| compound | symmetry | system | method | result | experiment |
|---|---|---|---|---|---|
| antiperovskite Mn4N | Pm-3m | +1% uniaxial strain along [001] | r2SCAN+rVV10 | magnetic moment 2.81 Bohr magnetons per atom | unstrained Mn4N (fcc, Pm-3m): saturation moment per atom 0.228 μB |
| YZnP | No. 187 | - | DFT-PBEsol | crystal density 5.764 g/cm³; nearest-neighbor distance averaged over all atoms 2.545 Å; lattice parameter a 4.008 Å; unit-cell parameter c 3.835 Å; ⟨dNN⟩ (Zn site, 3-fold coordination) 2.314 Å | - |